DFT results

r2SCAN gives Ti$_5$NbAl$_2$ (I4/mmm, No. 139) a calculated bandgap energy of 0.00 eV.
HSE06 predicts that Sr2FeAsO6 (Fm-3m) has a calculated bandgap energy of 3.28 eV.